[SOGGA11] SnAl2MgO6 (P-3m1): hole effective mass (harmonic mean over directions) = 1.549 m_0
[MN15-L] Al2Ga2P3Sb (P3m1) (remark: doubtful: the gap is so narrow that the bands may be inverted): hole effective mass (harmonic mean over directions) = 0.225 m_0